{"compound": "hexagonal RhB", "method": "r²SCAN", "dNN(B–B) [Å]": 2.06, "minimum rhodium–boron bond distance d_min [Å]": 2.20}
{"compound": "CsK2UF6", "space_group": "R3", "method": "r²SCAN+U", "minimum uranium–fluorine bond distance d_min [Å]": 2.33, "minimum potassium–fluorine bond distance d_min [Å]": 2.57, "minimum cesium–fluorine bond distance d_min [Å]": 2.93}
{"compound": "orthorhombic vanadium rhodium silicide V2Rh3Si", "space_group": "#65", "method": "r²SCAN", "minimum rhodium–silicon bond distance d_min [Å]": 2.49, "minimum vanadium–rhodium bond distance d_min [Å]": 2.53}
{"compound": "monoclinic hafnium tungsten silicide Hf2W3Si4", "space_group": "#14", "method": "r²SCAN", "dNN(Si–Si) [Å]": 2.46, "minimum tungsten–silicon bond distance d_min [Å]": 2.47, "minimum hafnium–silicon bond distance d_min [Å]": 2.69}
{"compound": "rhombohedral intermetallic Sc4RhPdGa2", "space_group": "#166", "method": "r²SCAN", "minimum scandium–rhodium bond distance d_min [Å]": 2.82, "minimum scandium–gallium bond distance d_min [Å]": 2.85, "minimum scandium–palladium bond distance d_min [Å]": 2.87}
{"compound": "tetragonal Pb5SeS4", "space_group": "#139", "method": "r²SCAN+rVV10", "minimum lead–sulfur bond distance d_min [Å]": 2.95, "minimum lead–selenium bond distance d_min [Å]": 2.99}
{"compound": "rhombohedral Ca2P2Se6", "space_group": "#148", "method": "r²SCAN+rVV10", "minimum phosphorus–selenium bond distance d_min [Å]": 2.20, "minimum calcium–selenium bond distance d_min [Å]": 2.96}
{"compound": "tetragonal lithium cadmium tungsten fluoride LiCdWF8", "space_group": "#82", "method": "r²SCAN+U", "minimum lithium–fluorine bond distance d_min [Å]": 1.88, "minimum tungsten–fluorine bond distance d_min [Å]": 1.97, "minimum cadmium–fluorine bond distance d_min [Å]": 2.29}
{"compound": "χ-phase Zr5Re24", "method": "r²SCAN", "dNN(Re–Re) [Å]": 2.51, "minimum zirconium–rhenium bond distance d_min [Å]": 2.78}
{"compound": "AgZr4S8", "space_group": "F-43m", "method": "r²SCAN", "minimum silver–sulfur bond distance d_min [Å]": 2.47, "minimum zirconium–sulfur bond distance d_min [Å]": 2.56}
{"compound": "orthorhombic potassium calcium chloride KCaCl3", "space_group": "#63", "method": "r²SCAN+rVV10", "minimum calcium–chlorine bond distance d_min [Å]": 2.69, "minimum potassium–chlorine bond distance d_min [Å]": 3.08}
{"compound": "monoclinic intermetallic FeCuZn4", "space_group": "#12", "method": "r²SCAN", "minimum copper–zinc bond distance d_min [Å]": 2.59, "minimum iron–zinc bond distance d_min [Å]": 2.62}
{"compound": "trigonal Mg2ICl3", "space_group": "#164", "method": "r²SCAN+rVV10", "minimum magnesium–chlorine bond distance d_min [Å]": 2.52, "minimum magnesium–iodine bond distance d_min [Å]": 2.86}
{"compound": "orthorhombic barium copper sulfide BaCu2S2", "space_group": "#70", "method": "r²SCAN", "minimum copper–sulfur bond distance d_min [Å]": 2.35, "minimum barium–sulfur bond distance d_min [Å]": 3.17}
{"compound": "cubic intermetallic ScAuPb", "space_group": "#216", "method": "r²SCAN", "minimum gold–lead bond distance d_min [Å]": 2.85, "minimum scandium–gold bond distance d_min [Å]": 2.85}
{"compound": "hexagonal intermetallic Mo2Mn3Fe", "space_group": "#194", "method": "r²SCAN", "dNN(Mn–Mn) [Å]": 2.34, "minimum manganese–iron bond distance d_min [Å]": 2.41, "minimum molybdenum–manganese bond distance d_min [Å]": 2.79}